DFT results

r2SCAN+rVV10 gives the reaction Se-Se + HBr → Se-Br + H-Se of one molecule with one Se-Se bond in non-crystalline GeSe2 (at one 2.36 Å bond picked as typical, with the attacked Se bonded to 1 Ge and 1 Se, and the leaving Se to 1 Se and 1 Ge at an angle of 101° to the bond, at the transition state) (remark: a learned potential made the glass; other bonds change too) a net Bader charge of the selenium atom under attack of -0.12 e, a Bader charge q(Se) of the leaving atom of -0.27 e, an atoms-in-molecules (AIM) net charge of the molecule's bromine of -0.51 e and a net Bader charge on the transferring H of 0.08 e.
r2SCAN+rVV10 gives the reaction Se-Se + H2O → Se-OH + H-Se of one molecule with one Se-Se bond in non-crystalline As2Se3 (at one 2.46 Å bond picked for a low transition state, with the attacked Se bonded to 1 As and 1 Se, and the leaving Se to 1 As and 1 Se at an angle of 80° to the bond, before the molecule comes) (remark: a learned potential made the glass) a net Bader charge of the selenium atom under attack of -0.12 e and a Bader charge q(Se) of the leaving atom of -0.25 e.